DFT results

Crystal	Space group	System	Theory	Result
Al4In2Ru3Co3	P4/mmm	-	r2SCAN	bulk modulus 175 GPa
FeScGe2 (001)	Pbam	-	r2SCAN	surface energy 1.29 J/m2
BeCd2Te3	Cc	-	HSE06	complexity factor of the holes in HSE06 1.2; hole mass in HSE06, in the lightest direction 0.45 mₑ; hole mass in HSE06, in the heaviest direction 0.60 mₑ; least vertical distance from the holes' band to the next, near its edge, in HSE06 0.04 eV; assured complexity factor of the holes in HSE06 1.2; assured density-of-states mass of the holes in HSE06 0.58 mₑ
Al5Zr2Ge	Cmmm	-	r2SCAN	volume 17.3 Å³/atom
ordered PtSb0.5As1.5 (001)	P21	-	r2SCAN+rVV10	surface energy 1.29 J/m2
TlCa2NbO6	P21/c	-	PBEsol	calculated least direct gap 2.25 eV
LiScHf4Zr15O39	P1	-	r2SCAN	shear modulus 93 GPa; Young's modulus 240 GPa
V13S25	P-3	-	r2SCAN	volume 18.3 Å³/atom
Au2CaGe2 (103)	I4/mmm	-	r2SCAN	surface energy 0.59 J/m2
WSi2N4	P21/m	-	r2SCAN	density 6.67 g/cm³; energy above competing phases 164 meV/atom; cohesive energy 6.15 eV/atom; states at Fermi level 0.09 per eV per atom
WSi2P4 (0001)	P63/mmc	-	r2SCAN	surface energy 0.03 J/m2
W4Rb4O13 (010)	Cmcm	-	r2SCAN	adsorption energy of whole H2 in r2SCAN -0.06 eV
TaKN2	R3	-	r2SCAN	volume 21.1 Å³/atom
Fr2Si4O9	P63/m	-	HSE06	calculated least direct gap 6.80 eV
Au2PdNi3	C2/m	-	r2SCAN	magnetic moment 0.42 μB/atom
LuGeSe3	P21/c	-	HSE06+D3	calculated least direct gap 2.22 eV; calculated band gap with spin-orbit coupling 2.19 eV; density 6.95 g/cm³; energy above competing phases 58 meV/atom
LaY3Hf2Ta2N10	Amm2	(100) surface	r2SCAN	ionization potential 3.55 eV
BiCsO2	Pbcm	-	r2SCAN+rVV10	volume 23.9 Å³/atom
Ni4As3P2 (11-23)	P-6m2	non-spin-polarized	r2SCAN	surface energy 0.98 J/m2
InMnPO4	Pna21	-	r2SCAN+U	bulk modulus 33 GPa
Ti2Rb2O5	Pbam	-	r2SCAN	bulk modulus 84 GPa
SrC2	P42/mmc	-	a search for surface states (r2SCAN)	calculated semilocal surface band gap 1.65 eV
Zr2SiN4	Fd-3m	-	r2SCAN	volume 11.8 Å³/atom
Ac6GeTe5	P-3m1	-	rev-vdW-DF2	volume 36.6 Å³/atom
AlBeTi35Hf11	Pm	-	r2SCAN	magnetic moment 0.00 μB/atom
BiAg17	C2/m	-	r2SCAN	density 10.33 g/cm³; cohesive energy 2.81 eV/atom; states at Fermi level 0.26 per eV per atom
KCo2Ge2	I4/mmm	-	r2SCAN	shear modulus 26 GPa; Young's modulus 51 GPa
Mo3GaB3	Cmcm	neutral Ga vacancy, Ga-rich	r2SCAN	formation energy 0.25 eV
YLa2Si2	P4/mbm	-	r2SCAN	density 5.19 g/cm³; energy above competing phases -7 meV/atom; cohesive energy 5.02 eV/atom; states at Fermi level 0.62 per eV per atom
Ni12In6TaTe12	P21/m	-	r2SCAN+rVV10	volume 20.4 Å³/atom
Mo2N3	P63/mcm	-	r2SCAN	formation energy -0.38 eV/atom
Nb12Sn7O44	P-1	-	HSE06	calculated band gap 4.20 eV